First-principles data

crystal	symmetry	theory	magnetic moment per atom [μB per atom]
AlB2-type B2Nb	No. 191	r2SCAN+rVV10	0.0
BrCuO2Sr2	No. 166	r2SCAN	0.0
Ge2Ir2Sr	No. 139	r2SCAN+rVV10	0.0
Y2SbSe	P4/mmm	r2SCAN+rVV10	0.0
AlGeHSr	No. 156	r2SCAN+rVV10	0.0